TaWMoS6, 2D sheet by optB88-vdW => density of states within about 0.4 eV of the Fermi energy 0.301 states/eV per atom